{"compound": "CaPd2P2", "space_group": "I4/mmm", "system": "neutral P vacancy, 25-atom cell, from the pure elements", "method": "PET-OMAD-S (machine-learned potential)", "formation energy [eV]": 2.01}
{"compound": "ordered Sn0.5Si0.5C", "space_group": "P3m1", "system": "neutral tin monovacancy (V_Sn) (site 2 of 3), 36-atom supercell, referenced to the pure elements", "method": "DFT (PBE)", "formation energy [eV]": 5.00}
{"compound": "L12 CuPt3", "system": "neutral copper antisite on the platinum site (Cu_Pt), 32-site supercell, μ_Pt at the Pt-rich limit", "method": "DFT (PBE)", "formation energy [eV]": 0.61}
{"compound": "Mo3S4Se2", "system": "neutral molybdenum monovacancy (V_Mo) (next to 3 S and 3 Se) in a sheet, 27-atom supercell, referenced to the pure elements", "method": "DFT-LDA", "remark": "doubtful: it includes the strain energy of another functional's geometry", "formation energy [eV]": 6.81}
{"compound": "ordered Sn0.25Ge0.25Si0.5O2", "space_group": "C2", "system": "neutral oxygen monovacancy (V_O) (site 2 of 4), 24-atom supercell, referenced to the pure elements", "method": "DFT (PBE)", "remark": "doubtful: it includes the strain energy of another functional's geometry", "formation energy [eV]": 3.62}
{"compound": "ordered GaAs0.75P0.25", "space_group": "P-43m", "system": "neutral interstitial hydrogen (H_i), 32-atom supercell, referenced to the pure elements", "method": "DFT (PBEsol)", "formation energy [eV]": 1.68}
{"compound": "HfTi2N3", "space_group": "P-3m1", "system": "neutral hafnium antisite on the titanium site (Hf_Ti), 24-atom supercell, referenced to the pure elements", "method": "PET-OMAD-S (machine-learned potential)", "formation energy [eV]": 0.16}
{"compound": "germanium(II) selenide (GeSe)", "system": "neutral selenium monovacancy (V_Se) in a sheet, 36-site supercell, μ_Se at the Se-rich limit", "method": "DFT (PBEsol)", "formation energy [eV]": 2.00}